{"compound": "orthorhombic BaPb3Te4", "space_group": "Cmmm, #65", "method": "GGA-PBEsol", "wavenumber of the lowest-lying optical phonon at the Brillouin zone centre (negative if imaginary) [cm-1]": 14.77}